Computed values

FeCoB₂ in P2₁/m, #11, +2.4% biaxial strain in the (010) plane
functional: PET-OMat-S (machine-learned potential)
V/N: 8.1 Å³ per atom

In₂GaN₃ in P3̄m1, #164, +2.25% biaxial strain in the (10-10) plane
functional: PET-OMAD-S (machine-learned potential)
lowest zone-center optical phonon frequency (negative if imaginary): -112.5 cm-1